With r2SCAN, we obtain for an O atom (bonded to 3 In and 1 Ga; 3.56 Å from the defect) at an O vacancy with one H 2.6 Å away (charge -1; as H on metal; the missing O was bonded to 3 In; the metals nearest to the vacant site are In at 1.7 Å, In at 1.8 Å, In at 2.3 Å, In at 3.1 Å and Ga at 3.4 Å) in non-crystalline In–Ga–Zn oxide with [In]:[Ga]:[Zn] = 2:1:1 (remark: such values missed their lab check; a learned potential made the glass; it may ionize in a larger cell; metals trap two of the electrons, and in HSE06 such forms are almost never as stable as charge +1) a ¹⁷O QCC (C_Q) of 1.97 MHz and an asymmetry η_Q of the quadrupole coupling tensor of 0.04.
With LAK on r2SCAN geometries, we obtain for an O atom (bonded to 2 In, 1 Ga and 1 Zn; 3.71 Å from the defect) at an O vacancy with one H 2.3 Å away (charge -1; as H on metal; the missing O was bonded to 3 In and 1 Ga; the metals nearest to the vacant site are Ga at 1.8 Å, In at 2.1 Å, In at 2.3 Å, In at 2.7 Å and Zn at 3.0 Å) in amorphous In-Ga-Zn oxide (In:Ga:Zn = 3:1:2) (remark: such values missed their lab check; a learned potential made the glass; the structure isn't a minimum in HSE06; it may ionize in a larger cell; metals trap two of the electrons, and in HSE06 such forms are almost never as stable as charge +1) a ¹⁷O QCC (C_Q) of -3.05 MHz.
Calculations on an O atom (bonded to 3 In and 1 Ga; 3.13 Å from the defect) at interstitial H (charge -1; as H on metal; nearest metals In at 1.9 Å, In at 2.2 Å, Ga at 2.9 Å, Zn at 2.9 Å and In at 3.1 Å) in amorphous In-Ga-Zn oxide (In:Ga:Zn = 10:1:1) with HSE06 on r2SCAN geometries (remark: such values missed their lab check; a learned potential made the glass; usually not the lowest form at this charge) yield a ¹⁷O QCC (C_Q) of -3.89 MHz.
With r2SCAN, we obtain for an O atom (bonded to 1 In, 1 Ga and 2 Zn; 3.08 Å from the defect) at an O vacancy holding two H (charge 0; as two H on metals; the missing O was bonded to 2 In and 2 Zn; nearest metals Zn at 1.8 Å, In at 2.2 Å, In at 2.4 Å, Zn at 2.6 Å and Ga at 3.3 Å) in non-crystalline In–Ga–Zn oxide with [In]:[Ga]:[Zn] = 1:1:2 (remark: such values missed their lab check; a learned potential made the glass) a ¹⁷O QCC (C_Q) of -1.66 MHz and an asymmetry η_Q of the quadrupole coupling tensor of 0.56.
With HSE06 on r2SCAN geometries, we obtain for an O atom (bonded to 3 In and 1 Zn; 3.31 Å from the defect) at interstitial H (charge -1; as H on metal; nearest metals In at 1.9 Å, In at 2.2 Å, In at 2.7 Å, In at 2.8 Å and Ga at 2.9 Å) in amorphous In-Ga-Zn oxide (In:Ga:Zn = 3:2:1) (remark: such values missed their lab check; a learned potential made the glass; usually not the lowest form at this charge) a ¹⁷O QCC (C_Q) of -1.98 MHz.
Calculations on an O atom (bonded to 1 In, 1 Ga and 2 Zn; 2.95 Å from the defect) at interstitial H (charge -1; as H on metal; nearest metals Ga at 1.7 Å, Zn at 1.7 Å, Ga at 2.5 Å, In at 3.5 Å and In at 3.6 Å) in amorphous In-Ga-Zn oxide (In:Ga:Zn = 2:3:1) with r2SCAN (remark: such values missed their lab check; a learned potential made the glass; usually not the lowest form at this charge; includes a lasting rearrangement of the glass) yield a ¹⁷O QCC (C_Q) of -1.23 MHz and an asymmetry η_Q of the quadrupole coupling tensor of 0.72.
With r2SCAN with semicore states, we obtain for an O atom (bonded to 2 In and 2 Ga at 1.89 to 2.61 Å) in non-crystalline In–Ga–Zn oxide with [In]:[Ga]:[Zn] = 4:1:1 (undefected host, quenched structure no. 7) (remark: such values missed their lab check; a learned potential made the glass) a ¹⁷O QCC (C_Q) of 4.59 MHz.
With r2SCAN with semicore states, we obtain for an O atom (bonded to 2 In and 2 Zn at 1.99 to 2.23 Å) in amorphous In-Ga-Zn oxide (In:Ga:Zn = 2:1:3) (defect-free, quenched sample 5) (remark: such values missed their lab check; a learned potential made the glass) a ¹⁷O QCC (C_Q) of 2.51 MHz.
With r2SCAN, we obtain for an O atom (bonded to 4 In; 3.04 Å from the defect) at an O vacancy with one H 3.6 Å away (charge -1; as H on metal; the missing O was bonded to 3 In and 1 Ga; the metals nearest to the vacant site are Ga at 1.3 Å, In at 1.7 Å, In at 2.6 Å, In at 2.6 Å and In at 3.7 Å) in amorphous In-Ga-O with In:Ga = 3:1 (remark: such values missed their lab check; a learned potential made the glass; metals trap two of the electrons, and in HSE06 such forms are almost never as stable as charge +1) a ¹⁷O QCC (C_Q) of 2.03 MHz and an asymmetry η_Q of the quadrupole coupling tensor of 0.61.
Calculations on an O atom (bonded to 3 In and 1 Zn; 3.03 Å from the defect) at interstitial H (charge +1; as a hydroxyl; nearest metals Zn at 2.4 Å, Zn at 2.6 Å, In at 2.7 Å, In at 2.9 Å and In at 2.9 Å) in amorphous In-Zn-O with In:Zn = 2:1 with HSE06 on r2SCAN geometries (remark: such values missed their lab check; a learned potential made the glass) yield a ¹⁷O QCC (C_Q) of 2.82 MHz.
Calculations on an O atom (bonded to 1 Ga and 3 Zn at 1.90 to 2.13 Å) in amorphous Ga-Zn-O with Ga:Zn = 1:5 (undefected host, quenched structure no. 7) with LAK on r2SCAN geometries (remark: such values missed their lab check; a learned potential made the glass) yield a ¹⁷O QCC (C_Q) of -3.69 MHz.
With LAK on r2SCAN geometries, we obtain for an O atom (bonded to 1 Ga and 2 Zn; 2.83 Å from the defect) at an O vacancy holding one H (charge +1; as H on metal; the missing O was bonded to 3 Ga; nearest metals Ga at 1.8 Å, Ga at 1.8 Å, Ga at 3.3 Å, Ga at 3.4 Å and Ga at 3.4 Å) in non-crystalline In–Ga–Zn oxide with [In]:[Ga]:[Zn] = 1:3:2 (remark: such values missed their lab check; a learned potential made the glass) a ¹⁷O QCC (C_Q) of 3.05 MHz.
Calculations on an O atom (bonded to 4 In; 3.22 Å from the defect) at interstitial H (charge -1; as a hydroxyl; nearest metals Zn at 2.4 Å, Zn at 2.4 Å, Zn at 2.5 Å, In at 2.5 Å and In at 3.1 Å) in amorphous In-Zn-O with In:Zn = 5:1 with HSE06 on r2SCAN geometries (remark: such values missed their lab check; a learned potential made the glass; metals trap two of the electrons, and in HSE06 such forms are almost never as stable as charge +1; includes a lasting rearrangement of the glass) yield a ¹⁷O QCC (C_Q) of 1.46 MHz.
With r2SCAN, we obtain for an O atom (bonded to 3 Ga; 3.66 Å from the defect) at interstitial H (charge -1; as a hydroxyl; nearest metals Ga at 2.3 Å, Ga at 2.6 Å, Ga at 2.7 Å, Zn at 3.0 Å and Ga at 3.2 Å) in amorphous Ga-Zn-O with Ga:Zn = 5:1 (remark: such values missed their lab check; a learned potential made the glass; metals trap two of the electrons; includes a lasting rearrangement of the glass) a ¹⁷O QCC (C_Q) of 5.25 MHz and an asymmetry η_Q of the quadrupole coupling tensor of 0.67.
With LAK on r2SCAN geometries, we obtain for an O atom (bonded to 1 Ga and 4 Zn; to 4 Zn without the defect; 3.32 Å from the defect) at an O vacancy (charge 0; the missing O was bonded to 4 Zn; nearest metals Zn at 1.5 Å, Zn at 1.6 Å, Zn at 1.9 Å, Zn at 2.2 Å and Zn at 3.1 Å) in amorphous Ga-Zn-O with Ga:Zn = 1:2 (remark: such values missed their lab check; a learned potential made the glass; the sign means little, as η is near 1) a ¹⁷O QCC (C_Q) of -1.17 MHz.
With LAK on r2SCAN geometries, we obtain for an O atom (bonded to 1 In and 2 Ga; 2.95 Å from the defect) at an O vacancy holding one H (charge -1; as H on metal; the missing O was bonded to 3 Ga; nearest metals Ga at 2.0 Å, Ga at 2.0 Å, Ga at 2.6 Å, In at 3.2 Å and Ga at 3.3 Å) in amorphous In-Ga-O with In:Ga = 1:2 (remark: such values missed their lab check; a learned potential made the glass; metals trap two of the electrons, and in HSE06 such forms are almost never as stable as charge +1) a ¹⁷O QCC (C_Q) of 5.24 MHz.
Calculations on an O atom (bonded to 1 In and 3 Zn; 3.20 Å from the defect) at an O vacancy holding two H (charge 0; as two H on metals; the missing O was bonded to 2 In and 2 Zn; nearest metals Zn at 1.9 Å, In at 2.2 Å, In at 2.5 Å, Zn at 2.7 Å and Zn at 3.6 Å) in amorphous In-Zn-O with In:Zn = 1:5 with r2SCAN (remark: such values missed their lab check; a learned potential made the glass; the sign means little, as η is near 1) yield a ¹⁷O QCC (C_Q) of -1.58 MHz and an asymmetry η_Q of the quadrupole coupling tensor of 0.94.
Calculations on an O atom (bonded to 4 Zn; 3.35 Å from the defect) at an O vacancy holding one H (charge -1; as H on metal; the missing O was bonded to 1 In, 1 Ga and 2 Zn; nearest metals Zn at 1.5 Å, Ga at 1.7 Å, Zn at 2.0 Å, In at 2.6 Å and Ga at 3.5 Å) in amorphous In-Ga-Zn oxide (In:Ga:Zn = 1:3:6) with LAK on r2SCAN geometries (remark: such values missed their lab check; a learned potential made the glass; metals trap two of the electrons, and in HSE06 such forms are almost never as stable as charge +1) yield a ¹⁷O QCC (C_Q) of 1.52 MHz.
Calculations on an O atom (bonded to 2 In and 1 Ga at 1.85 to 2.12 Å) in amorphous In-Ga-O with In:Ga = 2:1 (undefected host, quenched structure no. 8) with LAK on r2SCAN geometries (remark: such values missed their lab check; a learned potential made the glass) yield a ¹⁷O QCC (C_Q) of 5.47 MHz.
With LAK on r2SCAN geometries, we obtain for an O atom (bonded to 3 In and 1 Zn; 2.88 Å from the defect) at an O vacancy (charge 0; the missing O was bonded to 1 In, 1 Ga and 1 Zn; nearest metals Ga at 1.4 Å, Zn at 1.6 Å, In at 2.1 Å, Zn at 3.3 Å and Zn at 3.4 Å) in non-crystalline In–Ga–Zn oxide with [In]:[Ga]:[Zn] = 5:1:3 (remark: such values missed their lab check; a learned potential made the glass) a ¹⁷O QCC (C_Q) of 1.91 MHz.
With LAK on r2SCAN geometries, we obtain for an O atom (bonded to 2 Ga and 1 Zn; 2.78 Å from the defect) at interstitial H (charge -1; as a hydroxyl; nearest metals Ga at 2.3 Å, Zn at 2.4 Å, Ga at 2.5 Å, Ga at 2.5 Å and Zn at 2.7 Å) in amorphous Ga-Zn oxide (Ga:Zn = 2:1) (remark: such values missed their lab check; a learned potential made the glass; metals trap two of the electrons; includes a lasting rearrangement of the glass) a ¹⁷O QCC (C_Q) of 4.59 MHz.
Calculations on an O atom (bonded to 3 In and 1 Zn; 3.97 Å from the defect) at an O vacancy with one H 3.6 Å away (charge -1; as H on metal; the missing O was bonded to 1 In and 3 Zn; the metals nearest to the vacant site are In at 2.0 Å, Zn at 2.1 Å, In at 2.4 Å, In at 2.6 Å and Zn at 3.1 Å) in amorphous In-Zn-O with In:Zn = 1:1 with LAK on r2SCAN geometries (remark: such values missed their lab check; a learned potential made the glass; it may ionize in a larger cell; metals trap two of the electrons, and in HSE06 such forms are almost never as stable as charge +1) yield a ¹⁷O QCC (C_Q) of -2.08 MHz.
With r2SCAN, we obtain for an O atom (bonded to 2 Ga and 2 Zn; 3.71 Å from the defect) at an O vacancy holding two H (charge +2; as one H on metal and a hydroxyl; the missing O was bonded to 2 Ga and 1 Zn; nearest metals Zn at 1.7 Å, Ga at 1.8 Å, Ga at 3.0 Å, Ga at 3.1 Å and Ga at 3.6 Å) in amorphous Ga-Zn-O with Ga:Zn = 1:1 (remark: such values missed their lab check; a learned potential made the glass; includes a lasting rearrangement of the glass) a ¹⁷O QCC (C_Q) of 2.84 MHz and an asymmetry η_Q of the quadrupole coupling tensor of 0.18.
With LAK on r2SCAN geometries, we obtain for an O atom (bonded to 1 In and 3 Zn; to 2 In and 2 Zn without the defect; 2.45 Å from the defect) at an O vacancy holding two H (charge +2; as one H on metal and a hydroxyl; the missing O was bonded to 1 In and 3 Zn; nearest metals Zn at 1.9 Å, Zn at 2.0 Å, In at 2.2 Å, Zn at 2.2 Å and Zn at 2.8 Å) in amorphous In-Zn-O with In:Zn = 1:2 (remark: such values missed their lab check; a learned potential made the glass) a ¹⁷O QCC (C_Q) of -2.19 MHz.